First-principles data

Calculations on Y2Ni8GaAl [Cmmm, orthorhombic] ((010)-plane biaxial strain: +0.5%) with DFT-PBEsol yield an electronic density of states near the Fermi level (within about 0.4 eV) of 0.668 states/eV per atom, an energy difference ΔE with respect to the unstrained lattice of 0.618 meV/atom and a mean in-plane normal stress in the tension-positive convention of 1.415 GPa.
With optB86b-vdW, we obtain for Mo3ReS8 [Pmm2, orthorhombic] ((010)-plane biaxial strain: -3%) an electronic density of states near the Fermi level (within about 0.4 eV) of 0.218 states/eV per atom.
With optB88-vdW, we obtain for Zr3Si5C4Ge4 [P3m1] (at 5 GPa) an electronic density of states near the Fermi level (within about 0.4 eV) of 0.241 states/eV per atom.
Calculations on Ti2Ni [Fd-3m, cubic] (under uniaxial strain of +2.4% in the [001] direction) with DFT-PBE yield an electronic density of states near the Fermi level (within about 0.4 eV) of 1.480 states/eV per atom.
Calculations on HfTi7N8 [P2/m, monoclinic] ((100)-plane biaxial strain: -1%) with DFT (r2SCAN) yield an electronic density of states near the Fermi level (within about 0.4 eV) of 0.393 states/eV per atom, an energy difference ΔE with respect to the unstrained lattice of 3.942 meV/atom and a mean in-plane normal stress in the tension-positive convention of -6.430 GPa.
Calculations on GeSn2C3 [C2/m, monoclinic] with optB86b-vdW yield an electronic density of states near the Fermi level (within about 0.4 eV) of 0.300 states/eV per atom.
Calculations on Cd5BeSe6 [P-3m1, trigonal] with DFT-PBEsol yield an electronic density of states near the Fermi level (within about 0.4 eV) of 0.168 states/eV per atom.
With DFT-PBEsol, we obtain for AuAg9InGe [Pm] an electronic density of states near the Fermi level (within about 0.4 eV) of 0.299 states/eV per atom.
Calculations on W3MoB8 [P3m1, trigonal] (+3.38% [11-20]/[1-100] shear strain) with optB86b-vdW yield an electronic density of states near the Fermi level (within about 0.4 eV) of 0.283 states/eV per atom.
Calculations on HfW3C2 [P63/mmc, hexagonal] ((0001)-plane biaxial strain: +2%) with DFT (LDA) yield an electronic density of states near the Fermi level (within about 0.4 eV) of 0.776 states/eV per atom.
Calculations on ZnMnTe2 [Pmmm, orthorhombic] ((010)-plane biaxial strain: +0.75%) with DFT (LDA) yield an electronic density of states near the Fermi level (within about 0.4 eV) of 0.423 states/eV per atom, a maximum site-projected spin moment of 3.713 μB, an energy difference ΔE with respect to the unstrained lattice of 0.827 meV/atom and a mean in-plane normal stress in the tension-positive convention of 0.845 GPa.
With DFT (r2SCAN), we obtain for IrCu3Al8 [C222, orthorhombic] ((001)-plane biaxial strain: +1%) an electronic density of states near the Fermi level (within about 0.4 eV) of 0.363 states/eV per atom and a mean in-plane normal stress in the tension-positive convention of 1.982 GPa.
With DFT-PBEsol, we obtain for Ga5Al5C6As2 [P3m1, trigonal] (under biaxial strain of +1% in the (0001) plane, other dimensions fixed) an electronic density of states near the Fermi level (within about 0.4 eV) of 0.107 states/eV per atom and a mean in-plane normal stress in the tension-positive convention of 3.021 GPa.
With r²SCAN+SOC, we obtain for In2Al4As4BiP [P3m1, trigonal] (pressurized to 4.5 GPa) an electronic density of states near the Fermi level (within about 0.4 eV) of 0.120 states/eV per atom.
Calculations on Ti7Cu3Al4 [P4mm, tetragonal] with DFT-PBEsol yield an electronic density of states near the Fermi level (within about 0.4 eV) of 0.976 states/eV per atom and a maximum site-projected spin moment of 0.000 μB.
Calculations on BAl5N5As [P3m1, trigonal] with rVV10 (remark: doubtful) yield an electronic density of states near the Fermi level (within about 0.4 eV) of 0.082 states/eV per atom.
Calculations on NbW3SSe7 [P3m1] (+1% uniaxial strain along [1-100]) with PBE+D3(BJ) yield an electronic density of states near the Fermi level (within about 0.4 eV) of 0.215 states/eV per atom, an energy difference ΔE with respect to the unstrained lattice of 1.005 meV/atom and a uniaxial stress (tension positive) of 1.731 GPa.
With DFT (r2SCAN), we obtain for HfMo2N3 [C2/m, monoclinic] (ordered C2/m structure with 33% unlike-atom pairs) an electronic density of states near the Fermi level (within about 0.4 eV) of 0.326 states/eV per atom.
With DFT-PBE, we obtain for K3Re2OBr10 [I4/mmm] (-1% uniaxial strain along [001]) (remark: doubtful: the average over energy may be far from the value at the Fermi level itself, and can even change the other way) an electronic density of states near the Fermi level (within about 0.4 eV) of 0.334 states/eV per atom and a spin polarization around the Fermi energy of -38.19 %.
Calculations on α-Ti3C2Si (under uniaxial strain of +1% in the [1-100] direction) with DFT-PBE yield an electronic density of states near the Fermi level (within about 0.4 eV) of 0.313 states/eV per atom.
With DFT (r2SCAN), we obtain for ZrTi2W3N6 [P3m1, trigonal] an electronic density of states near the Fermi level (within about 0.4 eV) of 0.384 states/eV per atom.
Calculations on SnGe2Sb2Se6 [R3m, rhombohedral] with rev-vdW-DF2 (remark: doubtful: the average over energy may be far from the value at the Fermi level itself, and can even change the other way) yield an electronic density of states near the Fermi level (within about 0.4 eV) of 0.196 states/eV per atom.
Calculations on Pt4GeSi3 [Cmc21] with DFT-PBE yield an electronic density of states near the Fermi level (within about 0.4 eV) of 0.260 states/eV per atom.
With DFT (LDA), we obtain for NbW2MoSi8 [P2/m, monoclinic] (under biaxial strain of +1% in the (010) plane, other dimensions fixed) an electronic density of states near the Fermi level (within about 0.4 eV) of 0.218 states/eV per atom and a mean in-plane normal stress in the tension-positive convention of 5.138 GPa.